DFT results

amorphous InGaZnO4, O atom (bonded to 2 In, 1 Ga and 1 Zn; 3.24 Å from the defect) at an O vacancy holding one H (charge +1; as H on metal; the missing O was bonded to 2 Ga and 1 Zn; nearest metals Zn at 2.2 Å, Ga at 2.2 Å, Ga at 2.4 Å, Zn at 2.8 Å and Ga at 3.2 Å) by r2SCAN (remark: not checked against measurements; a learned potential made the glass; without the cell's charged background, about 0.2 eV higher per unit of positive charge; with the core hole its sign may differ) -> ΔE$_{B}$(O 1s, initial state) with respect to the pristine-film O average 0.56 eV, initial-state ΔBE(O 1s) vs. the same atom without the defect 0.19 eV